DFT results

## SrGa₂GeN₄ (Cmc2₁)
DFT-r2SCAN results
mean atomic volume: 13.0 Å3/atom